{"compound": "CuBi2", "space_group": "No. 139", "method": "PBE+D3(BJ)", "lowest optical phonon at the zone centre (negative if imaginary) [cm⁻¹]": 24.01}
{"compound": "GeSi2", "space_group": "No. 164", "system": "(0001) in-plane biaxial strain of +3.6%", "method": "MACE-MPA-0 (machine-learned potential)", "lowest optical phonon at the zone centre (negative if imaginary) [cm⁻¹]": 80.84}
{"compound": "ordered InP0.25Sb0.75", "space_group": "No. 115", "method": "r²SCAN", "lowest optical phonon at the zone centre (negative if imaginary) [cm⁻¹]": 33.81}
{"compound": "MgCdHgSe3", "space_group": "No. 156", "method": "PET-OMAD-S (machine-learned potential)", "lowest optical phonon at the zone centre (negative if imaginary) [cm⁻¹]": 22.65}